Computed values

calcite-type gallium orthoborate [R-3c], neutral gallium antisite on the boron site (Ga_B), 40 atoms per supercell, pure elements as reference by GGA-PBEsol (remark: doubtful: it includes the strain energy of another functional's geometry) -> defect formation enthalpy ΔHf 3.09 eV
ordered Ge0.75Si0.25 [P-4m2], indium substitutional on silicon (In_Si), substitution level 1/8 by GGA-PBE (remark: doubtful) -> ΔE_sub 0.50 eV